Calculated properties

crystal & case & theory & remark & result \\
\hline
loss of one I atom from adsorbed CH$_{3}$CH$_{2}$I to the Ru(0001) surface, leaving C$_{2}$H$_{5}$* and I*, at a CH$_{2}$CHCH$_{2}$ precoverage of 2.9 per nm² & slab area 1.02 × 10⁻¹⁴ cm² per cell & optB88-vdW//rev-vdW-DF2 & not checked against measurements & energy of reaction with all species adsorbed separately -1.50 eV \\
In-adatom-stabilized clean InN(0001)-(2×2) surface & reaction GeH4(g) → GeH3* + H* (dissociative adsorption; GeH3 goes to the In rest atom and H to the In adatom) at an adatom and the nearest rest atom (bare In and bare In), slab model with a 1.30 nm² lateral cell & RPBE//r2SCAN+rVV10 & not checked against measurements; its electronic state is in doubt; the path was followed in a higher electronic state & reaction energy ΔE, separated reactants → product -0.62 eV \\